formula; space group; case; method; remark; result
non-crystalline In-Ga oxide of metal composition In:Ga = 1:5; -; "O atom (neighbours Ga at 1.78 Å (which has 4 O), Ga at 1.79 Å (4 O); 3.26 Å from the defect) at an O vacancy (charge 0; the missing O was bonded to 1 In and 2 Ga; nearest metals Ga at 1.4 Å, In at 2.0 Å, Ga at 2.7 Å, Ga at 2.9 Å and Ga at 3.3 Å), spectrum broadened by 1 eV, photon energies calibrated using the experimental ZnO peak"; r2SCAN with a full core hole; "not checked against measurements; a learned potential made the glass"; "oxygen K-edge photoabsorption cross section at peak 1 of 2 0.95 Mb; absolute height of the 2nd of 2 peaks in the oxygen K-edge absorption spectrum 0.42 Mb"
fluorine substituting for oxygen in amorphous gallium zinc oxide with Ga:Zn = 2:1; -; at an O site with original bond lengths of 1.80 and 1.84 Å (Ga–O) and 2.13 Å (Zn–O); HSE06 hybrid DFT; "a learned potential made the glass; not checked against measurements; one site in one model; one of its charges may have a lower form; the ion has left its site, so it's more like an interstitial near a neutral vacancy"; E_CBM - E(+/-) -0.16 eV
a shorted capacitor of polar (Pca21) ZrO2 (001) between Ti-ended TiN(111) electrodes; -; 8 cation planes thick, rock-salt TiN strained to fit the film, abrupt single-domain model, polarization counted from cubic fluorite, with 1/2 H added for each outermost cation at its top interface; r2SCAN+rVV10; "not checked against measurements; a band edge is near the Fermi level in r2SCAN+rVV10, so carriers may spill into the film; electrons in the film probably pin an interface's barrier; such voltages were far off in lab checks, mostly with the wrong sign"; built-in potential at zero displacement field (top minus bottom electron barrier) 0.11 V
cubic O3Y2; -; native O interstitial neighboring Ge at the Y position (O_{i}–Ge_{Y}), charge +2, spin 1/2, on the Y site with 6 O at a mean 2.28 Å, about C1 symmetry, nucleus: Ge with 5 O at 1.80 to 1.97 Å, part of the defect, 3.09 Å from the atom with the most spin; DD-PBE0 on HSE06 geometries; -; "⁷³Ge NQCC (eQV_zz/h) -31.4 MHz; Voronoi spin population of the atom -0.003 electrons"
non-crystalline Ga-Zn oxide of metal composition Ga:Zn = 1:2; -; "O atom (bonded to 4 Zn; 3.59 Å from the defect) at interstitial H (charge +1; as a hydroxyl; nearest metals Zn at 2.5 Å, Ga at 2.5 Å, Zn at 2.6 Å, Zn at 2.9 Å and Zn at 3.1 Å)"; r2SCAN meta-GGA; "such values missed their lab check; a learned potential made the glass; the sign means little, as η is near 1"; "¹⁷O QCC (C_Q) 1.27 MHz; EFG asymmetry parameter η 0.96"
Ge- and Ce-codoped o-Hf0.5Zr0.5O2 (Pca2₁), Ge at 3.12% and Ce at 3.12% of the cation sublattice; -; relaxed lattice parameters and positions (zero stress), one Hf15Zr15GeCeO64 SQS, no configurational averaging; DFT-LDA; not checked against measurements; "unit-cell parameter a 5.210 Å; b 5.001 Å; lattice parameter c 5.023 Å"
bare TiN (100) substrate; -; F atom (bonded to C) of intact adsorbed CF, surface concentration Γ = 0.86 nm⁻²; r2SCAN+rVV10; at best metastable, as a reacted form is lower; "r(F-C) 1.43 Å; height h above the top non-H atom of the adsorbate-free slab 2.2 Å"
TiSi2; Cmcm; Cd migration by the interstitial mechanism, axes a < c < b; PBEsol on r2SCAN geometries; not checked against measurements; "E_m along [100] 1.34 eV; activation energy for migration within the (010) plane 1.51 eV; upper bound on the migration barrier for three-dimensional diffusion 1.89 eV; solution energy at the highest saddle point, relative to bulk Cd 7.00 eV; true interstitial energy above the ground-state configuration on a host lattice site 0.94 eV; E_m for the direct interstitial mechanism, solute never residing on a host site 1.71 eV"